## ordered Sb2SeS0.5Te1.5 in #8, +4.5% (010) biaxial strain
PBEsol results
a: 19.14 Å
lattice parameter b: 4.094 Å
c-axis length: 7.748 Å
D_calc: 5.859 g/cm^3
mean nearest-neighbor separation: 2.733 Å
shortest bond length from S to its first coordination sphere: 2.567 Å

## indium gallium aluminum antimonide InGa4AlSb6 in #8, -1.5% (001) biaxial strain
r2SCAN results
a: 14.35 Å
lattice parameter b: 4.336 Å
c-axis length: 12.53 Å
D_calc: 5.413 g/cm^3
mean nearest-neighbor separation: 2.650 Å
shortest bond length from Sb to its first coordination sphere: 2.620 Å

## gallium aluminum arsenide Ga5AlAs6 in #8, -0.75% (001) biaxial strain
PBE results
a: 7.004 Å
lattice parameter b: 12.13 Å
c-axis length: 7.073 Å
D_calc: 4.831 g/cm^3
mean nearest-neighbor separation: 2.480 Å
shortest bond length from Al to its first coordination sphere: 2.471 Å

## copper tin oxide CuSnO2 in #99
rVV10 results
a: 3.865 Å
D_calc: 5.506 g/cm^3
mean nearest-neighbor separation: 2.046 Å

## SnGeO2 in P4/nmm, -0.75% biaxial strain in the (001) plane
rVV10 results
a: 3.748 Å
c-axis length: 9.484 Å
D_calc: 5.567 g/cm^3
mean nearest-neighbor separation: 2.180 Å
shortest bond length from Sn to its first coordination sphere: 2.233 Å
longest Sn–neighbour distance in the first coordination sphere: 2.233 Å

## LiCs2SbI6 in #225
PBEsol results
a: 11.79 Å
D_calc: 4.688 g/cm^3
mean nearest-neighbor separation: 3.169 Å
shortest bond length from Li to its first coordination sphere: 2.911 Å
longest Li–neighbour distance in the first coordination sphere: 2.911 Å

## ordered AlP0.5As0.5 in #160
PBE results
a: 3.972 Å
c-axis length: 19.47 Å
D_calc: 2.994 g/cm^3
mean nearest-neighbor separation: 2.410 Å

## intermetallic PbGa in #119
PBE results
a: 5.722 Å
c-axis length: 3.230 Å
D_calc: 8.698 g/cm^3
mean nearest-neighbor separation: 2.973 Å
shortest Pb nearest-neighbor distance: 2.973 Å